{"compound": "rhombohedral CsCdN3O6", "space_group": "R3", "system": "neutral N interstitial, 33-atom cell, from the pure elements", "method": "DFT (LDA)", "remark": "doubtful: it includes the strain energy of another functional's geometry", "formation energy [eV]": 1.78}
{"compound": "tetragonal Nb2RuIr9", "space_group": "P4/mmm", "system": "neutral Ru on the Nb site, 48-atom cell, from the pure elements", "method": "r2SCAN+SOC", "remark": "doubtful: it includes the strain energy of another functional's geometry", "formation energy [eV]": 2.74}